Computed values

formula; space group; theory; remark; most imaginary phonon frequency [cm-1]; highest phonon frequency [cm-1]; highest longitudinal phonon frequency at gamma [cm-1]
EuN₇Si₄Y; P6₃mc; DFT (r2SCAN); has imaginary modes; -92; 1062; 1062